Computed values

O₃ adsorption complex on clean Cu(100), undissociated, 0.99 molecules/nm² by rev-vdW-DF2 (remark: at best metastable, as a reacted form is lower in r2SCAN+rVV10) -> shortest O-Cu bond length between adsorbate and surface 1.97 Å